Calculated properties

r²SCAN+rVV10 run on unsupported 6-cation-layer ZrO₂ (101) slab cleaved from the tetragonal P42/nmc phase, indexed on a 3.6 × 3.6 × 5.2 Å cell, with 2 H2O taken up on each face, doped with 1 Ti for Zr per 45 Å² cell, dopants in the outermost cation layer (remark: not checked against measurements; sensitive to the arrangement of H) finished: Δ(E_vac,near − E_vac,far) on doping (faces near to and far from the dopants) = 0.24 eV
r²SCAN+rVV10 run on Li/Y co-substituted ZnO in the layered hexagonal phase, kept flat, with cation-site fractions of 4.17% and 4.17%, respectively, cell and ions relaxed to zero stress, single Zn₄₄Li₂Y₂O₄₈ SQS cell finished: mean q_B(Zn) = 1.30 e, mean q_B(Li) = 0.90 e, mean q_B(Y) = 2.16 e, mean q_B(O) = -1.32 e
ωB97M-V//ωB97X-D3(BJ) run on gas-phase protolysis Ir(CH2CHCHCH2)Cp + HI → Ir(CH2CHCHCH2)I + CpH (remark: this method missed its lab check on transition metals' reaction enthalpies) finished: ΔH_r(T = 298 K) = 91.9 kJ mol⁻¹, Gibbs free energy of the products relative to the reactants at 100 °C and 1 bar = 74.4 kJ mol⁻¹, Gibbs free energy of the products relative to the reactants at 200 °C and 1 bar = 70.3 kJ mol⁻¹, Gibbs free energy of the products relative to the reactants at 300 °C and 1 bar = 66.4 kJ mol⁻¹, Gibbs free energy of the products relative to the reactants at 400 °C and 1 bar = 62.7 kJ mol⁻¹
LAK ΔSCF on r²SCAN geometries run on amorphous HfO2 between TiN(001) electrodes, N atom (bonded to 6 Ti at 2.08 to 2.11 Å; 3.0 Å from the defect's centre; 2.1 Å into the electrode from the electrode's other outer plane) at O on N's site (4.2 Å into the electrode from the electrode's outer plane) in a stack (remark: atoms' shifts narrowly missed their lab check; one small model of the interface; the stack has a lower, rebuilt form) finished: N 1s core-electron binding energy (CEBE) from the Fermi level, with one-line calibration to experiment = 397.35 eV, ΔE_B(N 1s) relative to the electrode-interior average without the defect = 0.29 eV
r²SCAN+rVV10//rev-vdW-DF2 run on H₂ on Al/Ni-terminated NiAl(110) with 7.5 preadsorbed I atoms/nm², in-plane cell area 0.94 nm² (remark: the same calculation in rev-vdW-DF2 missed its lab check on clean surfaces) finished: adsorption energy, with more negative values meaning stronger binding = -0.05 eV, E_ads − E_ads(clean surface), positive if weaker = -0.02 eV
LDA on PBEsol geometries run on NiSi [Pnma, orthorhombic], random substitution of silicon by sulfur, 24% of Si sites, equivalent to 12.0 per 100 total lattice sites finished: density of states at the Fermi level = 0.41 states/(eV atom)
RPBE//r²SCAN+rVV10 run on clean Nb(110) surface after uptake of 4.3 F atoms/nm², removal of one surface atom as Nb(g), surface area of 0.92 nm² per cell (remark: not checked against measurements; an upper bound) finished: removal energy at the easiest site found, with any ligands taken from the surface = 7.12 eV
binary-encounter-Bethe (BEB) theory on G0W0 levels//ωB97X-D3(BJ) run on gaseous ZnMe(SiMe3), name: methyl(trimethylsilyl)zinc (remark: this method missed its lab check) finished: peak value of the total electron ionisation cross-section Q_ion = 20.0 Å²
rev-vdW-DF2 run on CF substituting for S in freestanding monolayer 2H-WS₂ (remark: depends on the cell's size; such values missed their lab check) finished: transition level ε(+/0) measured from the VBM = -0.27 eV, transition level ε(+/0) measured down from the CBM = 2.13 eV, CTL (+1/0) w.r.t. vacuum = -6.20 eV
RPBE//r²SCAN+rVV10 run on hydroxylated α-Al2O3(0001), with 15.3 bridging OH per nm², reaction O-H* + InCp → O-In* + CpH (first ligand exchange), 1.37 nm² cell (remark: not checked against measurements) finished: adsorption energy prior to reaction (negative values indicate binding) = 0.28 eV, final-state energy with the by-product desorbed, referenced to the isolated reactants = 0.65 eV, reaction energy ΔE at the best site sampled, with reactants and products at infinite separation = 0.29 eV, pre-desorption reaction energy E_rxn (vs. separated reactants) = 0.92 eV, energy required to desorb the gaseous product = -0.27 eV
r²SCAN on r²SCAN+rVV10 geometries run on vacuum-separated HfO₂ (011) slab containing 4 cation planes and constructed from the non-centrosymmetric orthorhombic structure (space group Pca2_1), polarization along c, 1 F⁻ adsorbed on the positive surface and 1 O replaced by F on the negative surface per 37 Å² cell (remark: not checked against measurements; the bare film is only metastable) finished: per-pair energy of placing charges on the bare film's surfaces by reaction with HF and elimination of H₂O (negative means energetically favourable) = -4.387 eV
DFT (r2SCAN) run on Au [Fm-3m], interstitial Cl, most stable site, Cl next to 4 Au finished: shortest Cl-Au interatomic distance = 2.40 Å, distance from Cl to the nearest ideal Au lattice site = 1.79 Å
LAK ΔSCF on r²SCAN geometries run on a-InZnO (In:Zn = 1:3), O atom (neighbours Zn at 1.92 Å (which has 4 O), Zn at 1.93 Å (4 O), Zn at 1.96 Å (3 O), Zn at 1.97 Å (4 O); 2.51 Å from the defect) at an O vacancy holding two H (charge 0; as two H on metals; the missing O was bonded to 1 In and 3 Zn; nearest metals In at 2.0 Å, Zn at 2.1 Å, Zn at 2.1 Å, Zn at 2.3 Å and In at 3.3 Å) (remark: not checked against measurements; a learned potential made the glass) finished: O 1s core-level shift (CLS) from the mean O binding energy in the pristine film = -0.44 eV
r²SCAN+rVV10 run on magnesium and tungsten co-doped ZrO₂, antipolar orthorhombic phase (Pbca), at 3.12% and 3.12% of cation sites, respectively, cell and ions relaxed to zero stress, single Zr₃₀MgWO₆₄ SQS cell (remark: not checked against measurements) finished: calculated band gap (counting any defect levels) = 2.94 eV
DFT (r2SCAN) run on Cl substituting for Mo at the coincidence interface of tetragonal MoSi₂(110) with N-terminated WC-type TaN(0001), one impurity atom per 0.71 nm², near-coincidence match of 4:9 surface cells, in-plane rotation 0.1°, misfit accommodated by straining TaN 2.8% and 2.5% (remark: this method missed its lab check; an idealized interface, with no sites tried inside the TaN; may depend strongly on the coverage; the fracture surfaces are metastable; the host has moments that may be an artifact) finished: effect of solute on work of separation, per solute atom, Rice-Wang (positive = cohesion-enhancing, negative = embrittling), TaN-side fracture surface carrying the solute = -6.12 eV, solute effect on work of separation, ΔW_sep per unit area, solute on the TaN cleavage surface = -1.38 J/m2
r²SCAN + a Boltzmann size-effect model run on MoPt2-type Pt₂W, J ∥ [11̄1] on (110), single crystal, Fuchs-Sondheimer-type diffuse surfaces with p = 0 (remark: not checked against measurements; its bulk resistivity comes from a calculation that missed its lab check) finished: resistivity at 295 K for a film thickness of 5 nm = 53.4 micro-ohm cm, resistivity at 295 K for a film thickness of 10 nm = 43.1 micro-ohm cm, resistivity at 295 K for a film thickness of 20 nm = 37.6 micro-ohm cm
DFT-PBEsol run on germanium and tin co-doped ZrO₂, antipolar orthorhombic phase (Pbca), at 3.12% and 3.12% of cation sites, respectively, cell and ions relaxed to zero stress, single Zr₃₀GeSnO₆₄ SQS cell (remark: not checked against measurements) finished: pseudocubic short-axis length = 5.018 Å, intermediate pseudocubic lattice parameter = 5.064 Å, max(a_pc, b_pc, c_pc) = 5.233 Å
DD-PBE0 run on F_O in amorphous Ga-Zn oxide (Ga:Zn = 2:1), in place of an O atom that had two Ga neighbors at 1.82 and 1.95 Å and one Zn neighbor at 1.98 Å (remark: a learned potential made the glass; not checked against measurements; one site in one model; includes a lasting rearrangement of the glass) finished: transition level ε(+/−) measured down from the CBM = 0.39 eV
DFT (r2SCAN) run on bixbyite Y₂O₃, substitutional Cl impurity at the O site, total magnetic moment 0 μB for q = +1 and 1 μB for q = 0 finished: generalized coordinate change ΔQ, charge states +1/0 = 2.75 amu^½ Å, maximum ionic displacement between the +1 and 0 charge states = 0.14 Å
r²SCAN ΔSCF run on a-InGaO (In:Ga = 1:1), O atom (of those within 4 Å) whose 1s level changes most at interstitial H (charge -1) (remark: not checked against measurements; a learned potential made the glass; without the cell's charged background, about 0.2 eV higher per unit of positive charge; some sites include a lasting rearrangement of the glass; most sites probably have a lower form) finished: site-averaged oxygen 1s core-electron binding energy shift (ΔCEBE) for the 5 sites bonded to 3 indium and 1 gallium atoms, relative to the oxygen mean in the defect-free film = -0.38 eV, site-averaged oxygen 1s core-electron binding energy shift (ΔCEBE) for the 11 sites bonded to 1 indium and 2 gallium atoms, relative to the oxygen mean in the defect-free film = -0.21 eV
optB88-vdW//rev-vdW-DF2 run on Mo–C₆H₆ bond cleavage in adsorbed Mo(C₆H₆), giving Mo* + C₆H₆*, on Mo(321) (remark: the same calculation in rev-vdW-DF2 missed its lab check; an adsorbate's ring lies on the surface, and has nearly left its metal) finished: intrinsic activation energy of the surface step, from the adsorbed reactant = 0.36 eV
rev-vdW-DF2 run on single Na adatom on F-terminated Si(111) (one F per surface Si atom) (remark: the same calculation in r2SCAN+rVV10 missed its lab check on metal adatoms; an idealized termination) finished: E_ads (vs. isolated atom, negative = bound) = -2.274 eV
DFT (LDA) run on polar orthorhombic (Pca21) ZrO2 with La on 6.25% of the cation sites and compensating vacancies on 1.56% of the O sites, clamped to the polar phase's (001) plane at +2% biaxial strain, in its own lowest orientation, one quasi-random Zr30La2O63 cell (remark: not checked against measurements) finished: energy referenced to the polar Pca21 film = -13.3 meV per formula unit
r²SCAN+rVV10 run on 2×1-reconstructed (100) face of germanium with each row consisting of identically oriented OH–Ge–Ge–H dimers, band of the bend of OH bonded to Ge (the higher in wavenumber of 2 such; one mode per cell) at the reacting site after the step O-H* + Hf(NEtMe)4 → O-Hf(NEtMe)3* + HNEtMe, in-plane cell area of 1.3 nm² (remark: the product may have lower forms) finished: harmonic vibrational frequency = 1091 cm^-1
HSE06 ΔSCF on r²SCAN geometries run on InP, substitutional N impurity at the P site complexed with a substitutional Cd impurity at the In site, charge -1, atom: Cd with 1 N at 2.30 Å and 3 P at 2.59 Å, part of the defect (remark: such values missed their lab check, which had only other elements; one k-point can split like atoms by about 0.3 eV) finished: Cd 3d core-level shift with respect to Cd_In in the -1 charge state = 0.09 eV
PBEsol on r²SCAN geometries run on Na on Ru's site in amorphous Ru50Zr50, mean over sites (remark: not checked against measurements; a learned potential made the glass; sites were chosen for an easy hop of the host's atom) finished: binding energy to a neighboring Ru vacancy (positive = attractive) = 0.31 eV
HISS run on alpha-quartz SiO₂ [P3₂21, trigonal], interstitial H atom complexed with a substitutional Zr impurity at the Si site, spin-polarized, total moment 1 μB at charge state 0 and 0 μB at charge state -1, not the lowest-energy structure but a metastable one at charge state 0 (remark: one charge is never the lowest (negative U); such values missed their lab check) finished: vertical luminescence energy for conduction-band electron capture, initial defect charge 0 = 0.95 eV, Franck-Condon photoionization energy for electron release from charge -1 = 6.61 eV, vertical optical emission energy, defect to valence band, charge -1 before capture = 2.36 eV, vertical excitation energy from the VBM to the defect level, initial charge state 0 = 8.02 eV
rev-vdW-DF2 run on CH₂C(O)CHC(CH)O adsorbed on the Rh(100) surface finished: net atoms-in-molecules (AIM) charge of the adsorbate = -0.95 e, change in work function due to adsorption of one adsorbate per 1.16 nm² = -0.39 eV, wavenumber of the stiffest harmonic adsorbate mode = 3089 cm^-1
r²SCAN+rVV10 run on stibnite (Sb₂S₃), substitutional Si impurity at the Sb site, substitutional on Wyckoff letter c (multiplicity 4), sulfur coordination number 5, mean neighbour distance 2.70 Å finished: silicon Bader net charge at a total defect charge of +1 = 2.65 e, silicon Bader net charge at a total defect charge of -1 = 1.23 e
DFT (r2SCAN) run on RuO2 [P42/mnm], interstitial Ar, most stable site, Ar next to 7 O and 1 Ru, host Ru displaced off the lattice sites (remark: run without spin, though r2SCAN would give the crystal moments) finished: q_Bader(Ar) = 0.11 e, Ar Bader volume = 14.7 Å³
ωB97M-V/C-PCM//B3LYP-D4 run on the aqueous cleavage of the Si-Si bond of SiF2-Si on an edge of a ten-atom cage cut from silicon and capped with H, as on a (100) face (a cluster model of silicon) by F⁻ with NH4⁺, 3 further explicit waters, etchant at 1 mol/L, its parts already together, associative path (remark: this method missed its lab check; the change with temperature is unreliable) finished: common logarithm of the transition-state theory (TST) rate per bond per second with 1 molar pre-associated etchant at 80 °C = 5.3
harmonic transition-state theory on RPBE//rev-vdW-DF2 run on reaction Zr(N(CH3)2)3(Cp)* → Zr(N(CH3)2)2(Cp)* + N(CH3)2* on Al-terminated D023-ZrAl3(110) finished: log10 k_b (s⁻¹ per site, unit coverages) at 300 °C = -8.7, log₁₀ of the surface reaction probability per collision from the gas phase at 300 °C = -19.0